Calculated properties

## cobalt platinum silicide CoPtSi$_4$ in P4/mmm, No. 123
r2SCAN results
remark: doubtful
N(E) within ~0.4 eV of E$_F$: 0.242 states/eV per atom

## ordered Ga$_{0.5}$Al$_{0.5}$N in I$\bar{4}$2d, No. 122, -0.75% biaxial strain parallel to (001)
r2SCAN results
strain-induced change in total energy: 1.182 meV per atom
mean in-plane stress σ$_∥$ (positive = tensile): -2.178 GPa

## rock-salt BaO in Fm-3m, +1% biaxial strain in the (001) plane, other dimensions held
LDA results
strain-induced change in total energy: 2.316 meV per atom
mean in-plane stress σ$_∥$ (positive = tensile): 1.930 GPa

## NbRhCo$_4$ intermetallic in F$\bar{4}$3m, No. 216
r2SCAN results
N(E) within ~0.2 eV of E$_F$: 0.971 states/eV per atom
electron spin polarization in an energy window around E$_F$: -54.33 %
maximum site-projected spin moment: 1.908 μB

## magnesium cadmium telluride Mg$_5$CdTe$_6$ in P31m, No. 157
optPBE-vdW results
theoretical band gap: 2.02 eV

## ordered Cd$_{0.75}$Zn$_{0.25}$Se in I$\bar{4}$2m, No. 121
PBEsol results
formation enthalpy: -0.59 eV per atom

## niobium titanium carbide NbTiC in Pmmn, No. 59
r2SCAN results
theoretical band gap: 0.00 eV

## 1T-VTe$_2$ in P$\bar{3}$m1, No. 164
r²SCAN+D3(BJ) results
N(E) within ~0.2 eV of E$_F$: 0.727 states/eV per atom
mean Fermi speed: 2.456 10⁵ m/s
electron spin polarization in an energy window around E$_F$: 73.59 %
maximum site-projected spin moment: 1.634 μB